Computed values

r2SCAN meta-GGA run on Y12ScIn3 (P4/mmm) finished: n(Y 4d) per atom summed over filled states = 2.1, occupied Y 4d band center relative to the Fermi level = -1.08 eV, n(Sc 3d) per atom summed over filled states = 1.6, occupied Sc 3d band center relative to the Fermi level = -0.66 eV, n(In 5s) per atom summed over filled states = 1.2, occupied In 5s band center relative to the Fermi level = -5.63 eV
r2SCAN meta-GGA run on Zr4CoSn (P4/mcc) finished: dNN(Zr–Co) = 2.70 Å, shortest Sn–Sn bond length = 2.82 Å
r2SCAN meta-GGA run on Mn₅FeCo₄ (P4/mmm, No. 123) finished: magnetic moment on the iron atom = -2.67 μ_B
r2SCAN meta-GGA run on MgGaRhO₄ (P4₁22, No. 91) finished: average Bader volume of Mg = 4.4 Å^3, average Bader volume of Ga = 9.0 Å^3, average Bader volume of Rh = 11.5 Å^3, average Bader volume of O = 12.1 Å^3